Compound	Space group	Case	Method	Remark	Result
praseodymium stannate	Fd-3m, No. 227	-	r²SCAN	without LO-TO splitting	ω_max(Γ) 697 cm⁻¹
sodium orthothioborate	C2/c, No. 15	-	r²SCAN	-	rms displacement of Na along the a axis at 298 K 0.258 Å; root-mean-square displacement of sodium atoms along b at 298 K 0.200 Å; root-mean-square displacement of sodium along the c axis at 298 K 0.299 Å; rms displacement of B along the a axis at 298 K 0.119 Å; root-mean-square displacement of boron atoms along b at 298 K 0.118 Å; root-mean-square displacement of boron along the c axis at 298 K 0.123 Å
MnSrBaO4	I4mm, No. 107	-	r2SCAN+U	-	average on-site force constant of Ba 149 N/m; average on-site force constant of Sr 115 N/m; average on-site force constant of Mn 334 N/m; average on-site force constant of O 146 N/m
magnesium difluoride	Pbcn, No. 60	300 K	r²SCAN	-	median mean free path of heat-carrying phonons 19 nm; median group velocity vg of the heat carriers 3.4 km s⁻¹; median τph (heat carriers) 5.4 ps
MgTeO4	Cmmm, No. 65	-	r²SCAN	-	rms displacement of Mg along the a axis at 298 K 0.066 Å; root-mean-square displacement of magnesium atoms along b at 298 K 0.085 Å; root-mean-square displacement of magnesium along the c axis at 298 K 0.061 Å; rms displacement of Te along the a axis at 298 K 0.048 Å; root-mean-square displacement of tellurium atoms along b at 298 K 0.065 Å; root-mean-square displacement of tellurium along the c axis at 298 K 0.044 Å
Mn2La2O3Se2	I4/mmm, No. 139	300 K	r²SCAN	-	phonon frequency at 50% of cumulative κ_lat (grain size 100 nm) 102 cm⁻¹; phonon frequency at 90% of cumulative κ_lat (grain size 100 nm) 361 cm⁻¹
Ga3Co	P4_2/mnm, No. 136	Ga 2p core level, reference: gallium, in space group 64	r²SCAN	-	binding energy with respect to EF 1116.70 eV; XPS binding energy shift 0.30 eV; core-level shift excluding final-state screening 0.18 eV; final-state contribution to the CLS 0.13 eV
InSrAs	Pnma, No. 62	-	r2SCAN+rVV10	-	vib. free energy (50 K) 20 meV per atom; vib. free energy (100 K) 14 meV per atom; vib. free energy (200 K) -14 meV per atom; vib. free energy (298 K) -53 meV per atom; vib. free energy (600 K) -216 meV per atom; vib. free energy (1000 K) -492 meV per atom